At the r²SCAN with semicore states level, an O atom (bonded to 1 In, 1 Ga and 1 Zn at 1.82 to 2.10 Å) in a-InGaZnO4 (cooling rate 3 K/ps) (sample 5, generated by quenching, no defect introduced) (remark: such values missed their lab check; a learned potential made the glass) shows a quadrupole coupling C_Q of ¹⁷O of 3.57 MHz. According to transition-state theory on rev-vdW-DF2//r²SCAN+rVV10, tricarbonyl(trimethylenemethane)ruthenium adsorbed on a full inhibitor layer of bis(dimethylamino)dimethylsilane (bound by SiMe2(NMe2)2 → SiC4H12N* + C2H6N*; 1.3 per nm²) on bare C54-TiSi2(001) (1.57 nm² cell, gas at 10 Pa) (remark: not checked against measurements; the slab has a lower form; with estimated vibrations) has a log10 of the equilibrium fractional coverage by the intact molecule, ignoring reactions (250 °C) of -6.8. At the r2SCAN level, substitutional Co on the Zn site at the (111) intrinsic stacking fault in ZnS (zinc sulfide) [F-43m] (charge state 0) (remark: not checked against measurements) shows a segregation energy (on the site nearest the fault plane, negative if bound) of 0.026 eV, a segregation energy (on the lowest site near the fault, negative if bound) of 0.001 eV and a change in the fault energy per 1% of sites (estimated for a dilute random solution) of 0.6 mJ/m². According to ωB97M-V//PBE0-D3(BJ), the gas-phase reaction In(NEt2)3 + H2O → In(NEt2)2(OH) + HNEt2 (remark: not checked against measurements; the saddle lies below the separated products; the reactants first form a complex; the barrier from the reactants' complex may be much higher) has an activation enthalpy at 298 K (one step, from separated reactants) of -53.2 kJ/mol, a Gibbs energy of activation at 298 K and 1 bar (one step, from separated reactants) of -2 kJ/mol, a Gibbs energy of activation at 500 K and 1 bar (one step, from separated reactants) of 32 kJ/mol and a Gibbs energy of activation at 700 K and 1 bar (one step, from separated reactants) of 65 kJ/mol. At the r²SCAN-D4/SMD//B3LYP-D4 level, H3PO4-assisted hydrolysis of the Si–O bond in the SiO2 cluster model SiF3-OSiH3 in aqueous solution (associative pathway, 3 additional explicit waters, etchant concentration 1 mol/L) (remark: this method missed its lab check; in ωB97M-V/SMD it lies below a neighboring minimum, so is no barrier from that side) shows a Gibbs energy of the second transition state relative to the separated reactants (H transfer, 25 °C) of 7.5 kJ/mol and a Gibbs energy of the third transition state relative to the separated reactants (H transfer, 25 °C) of 15.7 kJ/mol. According to ωB97M-V//ωB97X-D3(BJ), the gas-phase fragmentation [Ta(SiH3)Cl4]⁺ (rearranged structure) → Cl⁺ + Ta(SiH3)Cl3 (remark: not checked against measurements) has a dissociation energy at 0 K of 8.91 eV. According to HSE06, the point defect Ta_{i} in beta-Si3N4 (energetically preferred configuration in each charge state) (remark: the supercell may bias an open shell's anisotropy; not checked against measurements) has a slope of the formation energy with tensile biaxial strain in the (001) plane (charge +1, Fermi level at the valence band top) of -31 meV/%, a slope of the formation energy with tensile strain under uniaxial stress along [100] (charge +1, Fermi level at the valence band top, minimum over orientations) of -57 meV/% and a slope of the formation energy with tensile strain under uniaxial stress along [100] (charge +1, Fermi level at the valence band top, maximum over orientations) of 18 meV/%. According to TASK, an O vacancy with added NH near the interface of amorphous HfO2 on amorphous In2O3 (0.6 Å into the a-In2O3 from interface 1) (remark: one site in one model; shallow levels aren't counted; the passivant doesn't stay bonded at the defect; includes a wider rearrangement of the stack) has a stable charge with the Fermi level at the VBM of amorphous In2O3 of 4 e and a stable charge with the Fermi level at the CBM of amorphous In2O3 of 0.00 e. At the DD-RSH-CAM level, the point defect Sb_{Ta} in ferroelectric LiTaO3 [R3c] (remark: the carriers may be the host's own; a charge may not be stable) shows a highest stable charge of 2 e. According to harmonic transition-state theory on rev-vdW-DF2, the reaction BC* → B* + C* on Ni-terminated δ-Ni2Si(100) (axes b < a < c) (remark: this method missed its lab check on barriers) has a log10 of the forward rate constant in s⁻¹ (200 °C) of -0.5, a log10 of the forward rate constant in s⁻¹ (300 °C) of 1.9, a log10 of the forward rate constant in s⁻¹ (400 °C) of 3.6 and a log10 of the backward rate constant in s⁻¹ (300 °C, per site at unit coverages) of 7.3. According to ωB97X-D3(BJ), gaseous H2 (name: hydrogen) has a zero-point energy of 0.275 eV and a harmonic wavenumber of 4442 cm-1. According to r2SCAN, the Σ13 (320)[001] symmetric tilt grain boundary in diamond-cubic C (remark: not checked against measurements) has a work of separation of 7.92 J/m².